## single W adatom on the Mo(110) surface whose outermost layer is one-quarter Al
r2SCAN+rVV10 results
remark: this method missed its lab check on metal adatoms; the added element's arrangement is assumed
adatom binding energy relative to the free atom (negative = bound): -6.214 eV

## single Ta atom adsorbed on Ru(0001)
RPBE results
remark: the same calculation in r2SCAN+rVV10 missed its lab check on metal adatoms
adatom binding energy relative to the free atom (negative = bound): -7.211 eV

## single Mo atom adsorbed on Al(111)
PBEsol results
remark: the same calculation in r2SCAN+rVV10 missed its lab check on metal adatoms; functionals disagree on its spin
adatom binding energy relative to the free atom (negative = bound): -3.653 eV

## a single Ni adatom on W(100)
RPBE results
remark: the same calculation in r2SCAN+rVV10 missed its lab check on metal adatoms
adatom binding energy relative to the free atom (negative = bound): -4.581 eV

## single Ru adatom on a 1-ML pseudomorphic Ru film on Ir(111)
PBEsol results
remark: the same calculation in r2SCAN+rVV10 missed its lab check on metal adatoms; the added element's arrangement is assumed
adatom binding energy relative to the free atom (negative = bound): -6.657 eV

## single Co adatom on the Cu(100) surface whose outermost layer is one-quarter Sn
PBEsol results
remark: the same calculation in r2SCAN+rVV10 missed its lab check on metal adatoms; the adatom is metastable, as it's lower once it enters or rearranges the surface; the added element's arrangement is assumed
adatom binding energy relative to the free atom (negative = bound): -3.490 eV

## single Mo adatom on 1.5% biaxially tensile-strained Ta(110)
RPBE results
remark: the same calculation in r2SCAN+rVV10 missed its lab check on metal adatoms
adatom binding energy relative to the free atom (negative = bound): -4.745 eV

## single Zn atom adsorbed on Ni(111)
r2SCAN+rVV10 results
remark: this method missed its lab check on metal adatoms
adatom binding energy relative to the free atom (negative = bound): -1.862 eV

## Cu/Ru(2 ML)/Rh(111) (single adatom, pseudomorphic film)
RPBE results
remark: the same calculation in r2SCAN+rVV10 missed its lab check on metal adatoms; the added element's arrangement is assumed
adatom binding energy relative to the free atom (negative = bound): -2.675 eV

## a single Co adatom on bare NiSi(010), in the setting Pnma, whose b is the shortest axis
rev-vdW-DF2 results
remark: the same calculation in r2SCAN+rVV10 missed its lab check on metal adatoms; functionals disagree on its spin; the thin slab distorts; the surface is metastable, as it has a lower form
adatom binding energy relative to the free atom (negative = bound): -5.438 eV

## single Co atom adsorbed on Au(111)
PBEsol results
remark: the same calculation in r2SCAN+rVV10 missed its lab check on metal adatoms
adatom binding energy relative to the free atom (negative = bound): -3.312 eV

## single adsorbed Co atom on Co(0001) surface-alloyed with Si to 25% of the top layer
r2SCAN+rVV10 results
remark: this method missed its lab check on metal adatoms; the added element's arrangement is assumed
adatom binding energy relative to the free atom (negative = bound): -3.344 eV

## single Ru adatom on monolayer h-BN
r2SCAN+rVV10 results
remark: this method missed its lab check on metal adatoms
adatom binding energy relative to the free atom (negative = bound): -0.889 eV

## single Ru adatom on bare C54-TiSi2(001)
r2SCAN+rVV10 results
remark: this method missed its lab check on metal adatoms; the adatom is metastable, as it's lower once it enters or rearranges the surface; the thin slab distorts; the surface is metastable, as it has a lower form
adatom binding energy relative to the free atom (negative = bound): -6.265 eV

## isolated Mn_ad on Cl:Si(100)-(2×1) (one Si–Cl bond per dimer atom)
HSE06+D3(BJ)//r2SCAN+rVV10 results
remark: the same calculation in r2SCAN+rVV10 missed its lab check on metal adatoms; the adatom is metastable, as it's lower once it enters or rearranges the surface; may depend on the cell and k-mesh
adatom binding energy relative to the free atom (negative = bound): -1.456 eV

## single F atom adsorbed on Ti(0001)
PBEsol results
remark: not checked against measurements; the program warned about an electronic state
adatom binding energy relative to the free atom (negative = bound): -6.883 eV

## a single B adatom on Ag(111)
RPBE results
remark: not checked against measurements
adatom binding energy relative to the free atom (negative = bound): -2.806 eV

## single Ru adatom on clean AlN(101̄0)
r2SCAN+rVV10 results
remark: this method missed its lab check on metal adatoms; functionals disagree on its spin
adatom binding energy relative to the free atom (negative = bound): -3.031 eV

## single W adatom on clean α-Al₂O₃(0001)
r2SCAN+rVV10 results
remark: this method missed its lab check on metal adatoms
adatom binding energy relative to the free atom (negative = bound): -2.244 eV